Computed values

1. TiS₃ in Cmcm: r²SCAN+rVV10 heat of formation -1.16 eV atom⁻¹